Compound; Space group; Functional; Remark; Result; lab value
Cu4 Dy4 Rb2 S9; C2/m, monoclinic; HSE06; 4f levels left out; calculated least direct gap 2.01 eV; -
C5H3Cl2NS5; P-1, triclinic; r²SCAN+rVV10; -; calculated least direct gap 2.71 eV; -
Ac1 Li2 O6 Pu1; R-3, rhombohedral; HSE06; -; calculated least direct gap 3.43 eV; -
Ac1 Pu2 Rb3 S6; C2/m, monoclinic; HSE06; -; calculated least direct gap 2.56 eV; -
K2YbMgP2; P-4m2; HSE06; -; "calculated least direct gap 1.57 eV; calculated band gap with spin-orbit coupling 1.00 eV; calculated least direct gap with spin-orbit coupling 1.07 eV"; -
As1 At1 Ba2; R-3m, rhombohedral; HSE06; -; "calculated least direct gap 1.87 eV; calculated band gap with spin-orbit coupling 1.78 eV; calculated least direct gap with spin-orbit coupling 1.79 eV"; -
Ba1 Bi2 O6; Fddd, orthorhombic; HSE06; -; "calculated least direct gap 2.50 eV; calculated band gap with spin-orbit coupling 2.54 eV; calculated least direct gap with spin-orbit coupling 2.54 eV"; Ba1 Bi2 O6 (P-31m): optical gap 2.6 eV (diffuse reflectance), optical gap 1.93 eV (diffuse reflectance)
ordered Mg0.5Hg0.25Cd0.25Se; I-42m, tetragonal; GW (G₀W₀@r²SCAN); -; "calculated least direct gap 2.38 eV; quasiparticle weight at valence top 0.77; quasiparticle weight at conduction bottom 0.80; calculated band gap with spin-orbit coupling 2.28 eV; calculated least direct gap with spin-orbit coupling 2.28 eV"; -
Cs2PuI2Cl4; I4/mmm; HSE06; -; calculated least direct gap 2.09 eV; -
Ag1 F7 Ru1; P2_1/c, monoclinic; r2SCAN; -; calculated least direct gap 0.85 eV; -
Cl1 Cu1 S1 Te1; P2_1/c, monoclinic; r²SCAN+rVV10; -; "calculated least direct gap 1.25 eV; calculated band gap with spin-orbit coupling 1.20 eV"; -
Li2Hg(HF2)F4; C2/m; HSE06; -; "calculated least direct gap 2.31 eV; calculated band gap with spin-orbit coupling 2.24 eV"; -
ordered K0.25Li0.75US3; Im-3, cubic; HSE06; -; calculated least direct gap 2.24 eV; -
C8H18Cl4N2O4Pt; P2_1/c, monoclinic; HSE06; -; "calculated least direct gap 3.81 eV; calculated band gap with spin-orbit coupling 3.58 eV; calculated least direct gap with spin-orbit coupling 3.62 eV"; -
ordered CsSr0.5Ca0.5F3; P4/mmm, tetragonal; HSE06; -; "calculated least direct gap 8.67 eV; calculated band gap with spin-orbit coupling 8.63 eV"; -
Br5 In4 Rb1; I4/m, tetragonal; HSE06; -; "calculated least direct gap 2.26 eV; calculated band gap with spin-orbit coupling 2.23 eV"; -